Simulation summary

α-tin(II) fluoride / r2SCAN / average electron effective mass: 0.93 mₑ
La6Pt2In in C2/m / r2SCAN / average Bader volume of La: 27.2 Å^3 / average Bader volume of Pt: 29.7 Å^3 / average Bader volume of In: 46.3 Å^3